Computed values

The reaction O-H* + GaMe3 → O-GaMe2* + CH4 (first ligand exchange) on hydroxylated monoclinic ZrO2(-111), with 2.3 terminal OH, 2.3 bridging OH and 2.3 H2O per nm² (1.33 nm² supercell) was studied in HSE06-D3(BJ)//r2SCAN+rVV10 (remark: not checked against measurements; other bonds change too), where its adsorption energy before reaction (negative if bound) equals -1.15 eV.

Within RPBE//r2SCAN+rVV10, the reaction SiH2Cl2(g) → SiHCl2* + H* (dissociative adsorption; SiHCl2 goes to the Si atom and H to the Ga atom) at the two atoms of one dimer (bare Si and bare Ga) on clean Si(001)-2×1 (2.36 nm² cell) (remark: not checked against measurements) is found to have an adsorption energy before reaction (negative if bound) of 0.13 eV and an E_rxn (product vs. separated reactants) of -0.65 eV.

The reaction N-H* + AlMe2(OiPr) → N-AlMe(OiPr)* + CH4 (first ligand exchange) on Si(100)-(2×1) fully terminated by H–Si–Si–NH2 dimers, all oriented the same way along the row (cell area 1.18 nm²) was studied in RPBE//r2SCAN+rVV10 (remark: not checked against measurements), where its reactant adsorption energy (negative if bound) equals -0.34 eV, its overall reaction energy ΔE (isolated reactants → isolated products) equals -0.73 eV, its reaction energy at the best site found, after byproduct desorption and relative to the separated reactants equals -1.33 eV, its ΔE (separated reactants → adsorbed products, before desorption) equals -0.60 eV and its desorption energy of the gas-phase product equals -0.13 eV.

The etch step (*O)2SiF2 + PF5(g) → (*O)SiF3 + *OPF4 (PF5 breaking the Si-O back bond; once the site has reacted with 1 HF) on single-silanol-terminated (101) surface of α-cristobalite SiO2 with a hydroxyl density of 4.9 nm⁻² (cell area 1.63 nm²) was studied in r2SCAN+rVV10 (remark: not checked against measurements), where its reactant adsorption energy (negative if bound) equals -0.34 eV, its energy of reaction (infinitely separated reactants to product) equals 0.25 eV and its reaction energy from separated reactants to product at the most favorable site found equals 0.09 eV.

Within r2SCAN+rVV10, the ligand transfer F* + SiCl2(CH3)2 → Cl* + SiFCl(CH3)2, which hands Cl to a top Ti atom (originally bonded to 4 O and 2 F) on fluorinated anatase TiO2(101), with 10.3 F per nm² (1.16 nm² cell) (remark: not checked against measurements) is found to have an adsorption energy before reaction (negative if bound) of -0.37 eV, an overall reaction energy, separated reactants to separated products of -0.26 eV and a reaction energy before product desorption, relative to the separated reactants of 0.12 eV.

Within RPBE//r2SCAN+rVV10, the reaction MoO2Cl2 → MoO2Cl* + Cl* (dissociative adsorption) on adsorbate-free Cu(110) (1.08 nm² supercell) (remark: not checked against measurements) is found to have an adsorption energy before reaction (negative if bound) of -0.29 eV and an E_rxn (product vs. separated reactants) of -0.50 eV.

Within HSE06-D3(BJ)//r2SCAN+rVV10, the reaction Si2H6(g) → Si2H5* + H* (dissociative adsorption; Si2H5 goes to the Ge atom and H to the Si atom) at the two atoms of one dimer (bare Ge and bare Si) on unpassivated, adsorbate-free Ge(001) surface, 2×1 (2.56 nm² supercell) (remark: not checked against measurements) is found to have an adsorption energy before reaction (negative if bound) of -0.77 eV and an E_rxn (product vs. separated reactants) of -2.28 eV.

Within RPBE//r2SCAN+rVV10, the etch step Cl2(g) → Cl (on 1 Hf and 1 O) + Cl (on 1 Hf) (Cl2 breaking its Cl-Cl bond) on bare amorphous HfO2 surface (1.19 nm² supercell) (remark: not checked against measurements; one patch of a glass that a learned potential made) is found to have an adsorption energy before reaction (negative if bound) of -0.16 eV and a product energy with respect to the separated reactants of -0.29 eV.

Within rev-vdW-DF2//r2SCAN+rVV10, the reaction Mg(C5H5)2(g) + H* → MgC5H5* + C5H6(g) (exchange with a surface group; the molecule's C atom bonds to the surface group's H atom, and the rest of the molecule stays on the surface) at a surface N adatom on H-terminated InN(0001)-(2×2) with N adatoms (1.30 nm² supercell) (remark: not checked against measurements) is found to have an adsorption energy before reaction (negative if bound) of -0.96 eV, a reaction energy ΔE, separated reactants → separated products of 0.60 eV, a reaction energy ΔE, separated reactants → adsorbed products (before desorption) of 0.06 eV and a desorption energy of the gaseous product of 0.54 eV.

The ligand transfer F* + BBr3 → Br* + BFBr2, which hands Br to a top Al atom (originally bonded to 5 F) on α-AlF3(01-12) at its fivefold site (1.92 nm² cell) was studied in ωB97M-V//r2SCAN+rVV10 (remark: not checked against measurements), where its adsorption energy before reaction (negative if bound) equals -1.13 eV and its reaction energy before product desorption, relative to the separated reactants equals -1.39 eV.

The etch step (*N)2(*NH)SiF + HF(g) → (*N)2SiF2···*NH2 (HF adding across the Si-N back bond (to *NH); biaxially strained by +2%) on β-Si3N4(0001) slab capped with 6.0 NH2/nm² and 6.0 NH/nm² (cell area 1.56 nm²) was studied in HSE06-D3(BJ)//r2SCAN+rVV10 (remark: not checked against measurements), where its reactant adsorption energy (negative if bound) equals -0.47 eV, its energy of reaction (infinitely separated reactants to product) equals 0.24 eV and its reaction energy from separated reactants to product at the most favorable site found equals 0.14 eV.

Within r2SCAN+rVV10, the reaction O-H* + Sn(NMe2)4 → O-Sn(NMe2)3* + HNMe2 (first ligand exchange) on hexagonal wurtzite ZnO(0001) surface hydroxylated with 5.6 bridge-bonded OH per nm² (1.08 nm² supercell) (remark: not checked against measurements; the polar slab has an unscreened field) is found to have an adsorption energy before reaction (negative if bound) of -2.49 eV, a reaction energy ΔE, separated reactants → separated products of -1.93 eV, an E(separated products, best site found) − E(separated reactants) of -2.28 eV, a reaction energy ΔE, separated reactants → adsorbed products (before desorption) of -2.83 eV and a desorption energy of the gaseous product of 0.90 eV.

Within r2SCAN+rVV10, the reaction RuCp2 → Ru(C5H5)* + C5H5* (dissociative adsorption) on Ir(111), with a quarter layer of O in fcc hollows (2×2) (1.02 nm² supercell) (remark: not checked against measurements) is found to have an adsorption energy before reaction (negative if bound) of -0.62 eV, an E_rxn (product vs. separated reactants) of -0.89 eV and a reaction energy at the most stable site found, from separated reactants to product of -2.65 eV.

Within r2SCAN+rVV10, the reaction SiHCl3(g) → SiHCl2* + Cl* (dissociative adsorption) at the two atoms of one dimer (bare Ge and bare Ge) on Ge0.875Sn0.125(001) 2×1 surface with spectator H adatoms away from the reaction site, its in-plane lattice fixed to that of Ge (−1.9% strain) (2.56 nm² supercell) (remark: not checked against measurements; one random arrangement of the alloy) is found to have an adsorption energy before reaction (negative if bound) of -0.39 eV and an E_rxn (product vs. separated reactants) of -1.52 eV.

Within r2SCAN+rVV10, the reaction SiH2(g) + CH3* → CH2(SiH3)* (insertion in a surface bond) at a surface C atom on 4H-SiC(000-1) with all other sites capped by H (H bonded to a neighbouring C, A = 0.98 nm² per cell) (remark: not checked against measurements; a structure isn't fully relaxed) is found to have an adsorption energy before reaction (negative if bound) of -0.54 eV and an E_rxn (product vs. separated reactants) of -2.45 eV.

The etch step Cl2(g) → Cl (on 1 Ga and 1 N) + Cl (on 1 Ga) (Cl2 breaking its Cl-Cl bond) on clean GaN(10-10) (0.99 nm² supercell) was studied in HSE06-D3(BJ)//r2SCAN+rVV10 (remark: not checked against measurements), where its adsorption energy before reaction (negative if bound) equals -0.76 eV and its product energy with respect to the separated reactants equals -2.52 eV.